DFT results

| Compound | Space group | Functional | Orientationally averaged effective hole mass (harmonic average) [m_0] |
|---|---|---|---|
| gallium vanadate | Cmcm, no. 63 | r²SCAN | 1.792 |